DFT results

Compound	Case	Functional	Remark	log₁₀[k∞(100 °C)/(cm³ molec⁻¹ s⁻¹)]	log₁₀[k∞(200 °C)/(cm³ molec⁻¹ s⁻¹)]	log₁₀[k∞(300 °C)/(cm³ molec⁻¹ s⁻¹)]	log₁₀[k∞(400 °C)/(cm³ molec⁻¹ s⁻¹)]
gas-phase reaction HfCpCl3 + HOSiH2OSiH2OH → Hf(OSiH2OSiH2OH)Cl3 + CpH	second reactant: a molecular model of a pair of neighbouring silanols; surface modeled: silica	transition-state theory with Eckart tunneling on PW6B95-D3(BJ)//ωB97X-D3(BJ)	not checked against measurements; a proton relay through the neighboring OH wasn't searched, and can be far lower; another of the model's groups binds in the highest saddle, which may lie too low	-19.9	-19.4	-19.0	-18.7